| Crystal | Space group | Case | Method | Remark | Result |
|---|---|---|---|---|---|
| the aqueous oxidation of the Ge-Si bond of GeH(SiH3)(OH)-SiH3 (a cluster model of SiGe) by H2O2 with F⁻ | - | 3 further explicit waters, etchant at 1 mol/L, its parts already together, multistep oxidation | LC-ωPBE-D3(BJ)/SMD//B3LYP-D4 | this method missed its lab check; the change with temperature is unreliable; ωB97M-V's barriers for Ge and SiGe are far above those from measured etch rates | base-10 logarithm of the per-bond Eyring rate in s⁻¹ at 80 °C and a pre-associated etchant concentration of 1 mol L⁻¹ -6.6 |
| monoclinic HfO2 | P21/c | Ca on Hf's site next to Nb on Hf's site, charge 0, spin 1/2, about C1 symmetry, nucleus: O with 2 Hf at 2.09 to 2.21 Å and 1 Ca at 2.27 Å, with the most spin | DD-PBE0 on HSE06 geometries | this charge is never the stable one | ¹⁷O isotropic hyperfine coupling constant -40.6 MHz; electron–nuclear dipolar coupling constant T for ¹⁷O (A∥ = A_iso + 2T) -122 MHz; e²qQ/h for ¹⁷O -14.8 MHz; site spin magnetisation (Voronoi-cell integration) 0.827 electrons |
| CO adsorbed on GaN(10-10), with one OH on each top Ga and one H on each top N | - | coverage 1.01 per nm², intact | HSE06-D3//r2SCAN+rVV10 | not checked against measurements; at best metastable, as a reacted form is lower in r2SCAN+rVV10 | adsorption energy (negative if bound) -0.23 eV |
| GaN in the P63mc structure containing 6.1×10²⁰ aluminum impurities per cubic centimeter on 1.39% of the gallium lattice positions | - | non-SOC calculation, ordered array of neutral impurities, host at its undoped r2SCAN lattice constants | r²SCAN | not checked against measurements | electron–dopant scattering potential (rms matrix element × cell volume) for states 0.40 Å⁻¹ apart and 0.65 eV from the band edge 23 eV Å³ |
| β-phase Si3N4(0001), clean and reconstructed | - | one impact of a neutral 50 eV Ar atom, angle of incidence 75° (normal = 0°), 1.55 Å from N 0.5 Å below the top and 1.64 Å from Si 0.9 Å below the top, 0 K, depth below the topmost host atom, negative for positions above it | r2SCAN molecular dynamics | one trajectory, not a mean | distance between the projectile and the closest atom at time 25.9 fs 3.29 Å; distance between the projectile and the closest atom at time 30.1 fs 3.35 Å; distance between the projectile and the closest atom at time 52 fs 1.88 Å; distance between the projectile and the closest atom at time 74 fs 2.24 Å; distance between the projectile and the closest atom at time 97.4 fs 3.02 Å; distance between the projectile and the closest atom at time 125.3 fs 3.81 Å |
| hydrolysis of WO2(OH)–OWO2OH (a cluster mimicking WO3) at the W–O bond promoted by NH3(aq) | - | 3 additional explicit water molecules, 1 M etchant, hydrolysis | ωB97M-V/C-PCM//B3LYP-D4 | this method missed its lab check; the vibrations don't confirm a saddle; includes the metal's uptake of water; the metal may hold too few waters; forms with a further bridge, which can be much lower, were left out | ΔG‡ (W–O cleavage, 25 °C, vs. separated reactants) -70.3 kJ/mol |
| surface reaction HfNI2* + H* ⟶ HfNI* + HI* on the Hf/N-terminated HfN(100) slab | - | - | harmonic transition-state theory on rev-vdW-DF2 | this method missed its lab check on barriers; close to its periodic image, so may depend on the cell's size; freeing the products takes more than this barrier; the path's real top is probably higher; only an estimate, as no saddle converged; a reactant or product has no intact minimum | log10 of the forward rate constant in site⁻¹ s⁻¹ at 200 °C and unit coverages -19.0; log10 of the forward rate constant in site⁻¹ s⁻¹ at 300 °C and unit coverages -13.4; log10 of the forward rate constant in site⁻¹ s⁻¹ at 400 °C and unit coverages -9.5 |
| AlN(10-10) fully covered with Al–NH2 and N–H groups (one adsorbate per top-layer Al or N) | - | band of the N-H stretch of NH bonded to Al and Hf (one mode per cell) at the reacting site after the step N-H* + N-Hf(NH2)3* → (N)2Hf(NH2)2* + NH3 (earlier: HfCl4 binds at N-H and loses Cl as HCl, then NH3 replaces the grafted group's Cl with NH2, releasing HCl (three times)), A_cell = 0.9 nm² | GGA-PBEsol | the product may have lower forms | harmonic frequency 3463 cm⁻¹ |
| Al8SbAs7 | No. 216 | boron-for-antimony substitution (B_Sb), atomically ordered alloy | HSE | may be too deep; unreliable, as a larger cell changes the relaxation energy greatly | relaxation energy E_rel (electron capture, initial charge -1) 0.28 eV; average phonon energy for electron capture in charge state -1 47 meV |
| Hf0.5Zr0.5O2 (polar orthorhombic, No. 29) doped with Si and Ce on 3.12% and 3.12% of the cation sites respectively | - | stress-free, Hf15Zr15SiCeO64 SQS supercell, one configuration | r²SCAN | not checked against measurements | a 5.267 Å; cell length b 5.048 Å; c lattice parameter 5.090 Å |
| bare (001) surface of monoclinic ZrO2 | - | C atom (in C2H5O; bonded to 3 H and C) of reacted EtOH (split into C2H5O (on Zr) and H (on O)), 0.93 nm⁻² coverage | r2SCAN+rVV10 | the surface is metastable, as it has a lower form; other products may be lower | C-H bond distance 1.09 Å; d_C-C 1.51 Å; perpendicular height above the outermost heavy atom of the adsorbate-free substrate 2.5 Å |
| HfZrO4 (HZO) | No. 7 | aluminum–aluminum complex (Al_Hf–Al_Zr), polar orthorhombic phase, Hf and Zr in alternate (001) planes, charge -1, spin 1/2, about C1 symmetry, nucleus: Al with 6 O at 1.85 to 1.99 Å, part of the defect, 1.99 Å from the atom with the most spin | HSE | this charge is never the stable one; the isotropic part lacks core polarization | isotropic ²⁷Al HFCC -22.4 MHz; b(²⁷Al) = (A∥ − A_iso)/2 0.88 MHz |
| O_i in amorphous InGaZnO4 with a low mass density of 4.75 g/cm³ | - | at a site where it rests at charge 0 as a peroxide ion, with O bonded to Ga at 1.90 Å, In at 2.28 Å, and O bonded to Zn at 2.15 Å, In at 2.25 Å, In at 2.26 Å, Fermi level at the conduction band minimum, against ½O2 | r²SCAN | a learned potential made the glass; not checked against measurements, and a related check on crystals missed; a single hole may be bound too weakly; one site in one model; includes a lasting rearrangement of the glass; a lower form of another sort isn't counted | E_f (q = -1) -0.28 eV |
| lanthanum-doped zinc blende ZnO, 4.17% of cation sites, with vacancy compensation on 2.08% of cation sites | - | stress-free, Zn45La2O48 SQS supercell, one configuration | r²SCAN | not checked against measurements | a 4.574 Å |
| MgZnO2 | Pmc21 | Be on Mg's site, an ordered alloy | r2SCAN with HSE06 band edges + a polaron self-interaction correction | - | ZPL energy for electron capture by the +1 charge state 3.48 eV; relaxation energy E_rel (electron capture, initial charge +1) 1.23 eV; average phonon energy for electron capture in charge state +1 43 meV; Huang–Rhys factor (lower bound) for electron capture in the +1 charge state 28.6; classical NMP barrier (e⁻ capture, initial charge state +1) 1.03 eV; full width at half maximum of the emission band at 300 K for electron capture at charge +1 0.66 eV |
| Ge4Se3S | No. 2 | tungsten-for-germanium substitution (W_Ge), ordered alloy, Wyckoff position 2i with 1 S and 2 Se neighbors at an average distance of 2.53 Å | r2SCAN+rVV10 | - | dNN(W–S) at q = +1 2.43 Å; off-centre displacement of the W atom at charge +1 0.83 Å; dNN(W–S) at q = 0 2.45 Å; off-centre displacement of the W atom at charge 0 0.86 Å; dNN(W–S) at q = -1 2.46 Å; off-centre displacement of the W atom at charge -1 0.90 Å |